W self-diffusion along the coincidence interface of W(110) with Al-terminated α-Al2O3(0001), 11:4 coincidence cell, rotation angle 7.1°, Al$_2$O$_3$ strained by 3% and -3.4% by RPBE (remark: the same calculation in r2SCAN missed its lab check; an idealized interface; metastable, as the host can rebuild around the defect; the cell's two interfaces act on each other across the thin layer) → SIA formation energy of W 0.46 eV